Calculated properties

We ran PET-OMAD-S (machine-learned potential) on orthorhombic Ca<sub>2</sub>Pd<sub>2</sub>Cu(100) surface (space group Immm) (4.2 Å thin film) and found that its surface energy is 1.06 J/m^2.
When tetragonal NbNiSi<sub>2</sub>(100) surface (space group P4/nmm) (8.9 Å thin film) is calculated with WC (remark: doubtful: it includes the strain energy of another functional's geometry), the surface energy is 2.50 J/m^2.
Experimentally, ZnTe (F-43m) has a surface energy of 0.56 J/m² ((110) face, fracture energy, fracture experiments). We ran MACE-MPA-0+D3(BJ) (machine-learned potential) on the (010) face of orthorhombic zinc telluride (ZnTe) (space group Pmmn) (13.2 Å thin film) and found that its surface energy is 0.23 J/m^2.
We ran PET-OMAD-S (machine-learned potential) on the (010) surface of Rb2HOBr (space group P21/m) (4.4 Å film) and found that its surface energy is 0.20 J/m^2.
We ran DFT-r2SCAN on trigonal Ir<sub>2</sub>BiO<sub>6</sub>(11-20) surface (space group P-31m) (7.9 Å thin film) (remark: not the ground state) and found that its surface energy is 1.38 J/m^2.
When tetragonal CaLaZn(110) surface (space group I4mm) (10.2 Å thin film) is calculated with DFT-PBEsol, the surface energy is 0.78 J/m^2.
We ran r²SCAN+rVV10 on the (11-20) surface of HfNi2As2 (space group P-3m1) (5.9 Å film) and found that its surface energy is 1.62 J/m^2.
We ran vdW-DF-cx on trigonal SrLaIr<sub>2</sub>Ga<sub>2</sub>(11-20) surface (space group P-3m1) (8.6 Å thin film) (remark: doubtful: it includes the strain energy of another functional's geometry) and found that its surface energy is 1.30 J/m^2.
We ran DFT-PBEsol on the (100) surface of Mg3PdCu (space group Cmcm) (8.9 Å film) and found that its surface energy is 1.08 J/m^2.
When tetragonal ordered W<sub>0.5</sub>Mo<sub>0.5</sub>Al(110) surface (space group P4mm) (6.8 Å thin film) is calculated with DFT-HSE06 (remark: doubtful: it includes the strain energy of another functional's geometry), the surface energy is 2.11 J/m^2.
We ran HSE12 on orthorhombic Al<sub>5</sub>PAsSb<sub>3</sub>(010) surface (space group Imm2) (4.2 Å thin film) (remark: doubtful: it includes the strain energy of another functional's geometry) and found that its surface energy is 0.58 J/m^2.
When the (100) surface of HfAgZn (space group P4/nmm) (7.8 Å film) is calculated with DFT-PBEsol, the surface energy is 1.72 J/m^2.